According to r²SCAN, tetragonal TaNbMn2 (P4/mmm, tetragonal) has an ε2^inter(0.5 eV) of 1.5, an ε2^inter(0.75 eV) of 1.6, an ε2^inter(1 eV) of 9.5, an ε2^inter(1.25 eV) of 22, an ε2^inter(1.5 eV) of 33 and an ε2^inter(2 eV) of 39.
According to r²SCAN, hexagonal YAgGa (P-6m2, hexagonal) has an average Bader charge of Y of 1.68 e, an average Bader charge of Ag of -1.00 e and an average Bader charge of Ga of -0.68 e.
According to r²SCAN, tetragonal DyOs2Si2 (I4/mmm, tetragonal) has an ε2^inter(3 eV) of 11 and an ε2^inter(5 eV) of 10.
According to r²SCAN, tetragonal YPd2Ga2 (I4/mmm, tetragonal) has an average Bader charge of Y of 1.77 e, an average Bader charge of Pd of -0.79 e and an average Bader charge of Ga of -0.09 e.
At the r2SCAN+rVV10 shifted to the HSE06 gap level, monoclinic BaSeF (C2/m, monoclinic) shows a RI at 589 nm (along b) of 1.98, a refractive index at 25° from [001] at a wavelength of 589 nm of 2.02 and an index of refraction at 589 nm along a principal axis tilted 39° from a of 2.24.
According to r2SCAN+rVV10 shifted to the HSE06 gap, monoclinic AuPuBr6 (C2/m, monoclinic) has a refractive index at 30° from [001] at a wavelength of 589 nm of 2.41, a RI at 589 nm (along b) of 2.61 and an index of refraction at 589 nm along a principal axis tilted 56° from a of 2.73.
At the r²SCAN level, trigonal CaAcPuO6 (P-31c, trigonal) shows an effective hole mass parallel to the ab plane of 6.5 mₑ and a mh* (∥ c) of 1.3 mₑ.
According to r2SCAN + spin-orbit coupling, KAlP2S7 (C2) has a valence-band spin splitting Δv of 4 meV and a spin splitting of the conduction band of 0.00 meV.
According to r²SCAN, orthorhombic Ba2YCu4O8 (Cmmm, orthorhombic) has a C11 of 285 GPa, a C12 of 78.6 GPa, a C13 of 112 GPa, a C22 of 154 GPa, a C23 of 56.3 GPa and a C33 of 196 GPa.
At the r²SCAN level, LaPd8Cu4 (I4/mmm) shows a mean Bader atomic volume of lanthanum of 19.4 Å3, a mean Bader atomic volume of palladium of 16.6 Å3 and a mean Bader atomic volume of copper of 11.5 Å3.
According to r2SCAN+rVV10, tetragonal AgCuHgGeSe4 (I-4, tetragonal) has an occupation n_4s per Ge atom of 1.3, a centre of gravity of the occupied Ge 4s states with respect to the Fermi energy of -10.09 eV, an occupation n_4p per Ge atom of 2.2, an occupation n_4p per Se atom of 4.7 and a centre of gravity of the occupied Se 4p states with respect to the Fermi energy of -3.42 eV.
At the r2SCAN+U level, SrNiP2O7 (P21/c) shows a ⟨μ_spin(Ni)⟩ including induced moments of 2 μB.